formula & functional & remark & thermochemical reaction threshold ΔE(0 K) [eV] \\
\hline
gas-phase electron-impact dissociative ionization NbH$_{4}$ + e⁻ → H⁺ + NbH$_{3}$ + 2e⁻ & CCSD(T)//ωB97X-D3(BJ) & not checked against measurements; a structure keeps a stray imaginary mode & 16.39 \\